Computed values

According to DFT-r2SCAN, monoclinic Rh$_2$SbTe$_3$ (Pm, monoclinic) has an elastic stiffness constant C$_{46}$ of -0.7 GPa.

At the r2SCAN+rVV10 level, triclinic CsPuH$_2$Br$_8$ (P$\bar{1}$, triclinic) shows an enthalpy of formation of -1.09 eV/atom.

At the DFT-r2SCAN level, hexagonal Th$_2$CuSi$_3$ (P$\bar{6}$m2, hexagonal) shows a d$_{NN}$(Cu–Si) of 2.39 Å, a smallest silicon–silicon separation d$_{min}$ of 2.39 Å and a d$_{NN}$(Th–Si) of 3.12 Å.

According to DFT-r2SCAN, monoclinic La$_5$Rh$_2$Au$_5$ (C2/m, monoclinic) has an imaginary dielectric function ε$_2$ (interband only) at 0.5 eV of 78, an imaginary dielectric function ε$_2$ (interband only) at 0.75 eV of 48, an imaginary dielectric function ε$_2$ (interband only) at 1 eV of 32, an imaginary dielectric function ε$_2$ (interband only) at 1.25 eV of 23, an imaginary dielectric function ε$_2$ (interband only) at 1.5 eV of 18 and an imaginary dielectric function ε$_2$ (interband only) at 2 eV of 16.